DFT results

[DFT-r2SCAN] a-InGaZnO4 (low density, 5.24 g/cc), In atom (neighbours O at 1.99, 2.05, 2.10 and 2.14 Å; nearest metal In at 3.16 Å; 4.4 Å from the defect) at an O vacancy (charge +1; the missing O was bonded to 2 In and 2 Zn; nearest metals In at 2.2 Å, Zn at 2.4 Å, In at 2.5 Å, Zn at 2.6 Å and Ga at 3.7 Å) (remark: not checked against measurements; a learned potential made the glass; this method's Ga and In couplings were 30 to 70% too small in two measured radicals; the isotropic part lacks core polarization; this form is never the stable one in HSE06): A_iso(¹¹⁵In) = 83.9 MHz, ¹¹⁵In A-tensor principal value (smallest by absolute value) = 81.2 MHz, middle eigenvalue of the In-115 hyperfine matrix (ordered by magnitude) = 81.8 MHz, ¹¹⁵In A-tensor principal value (largest by absolute value) = 88.7 MHz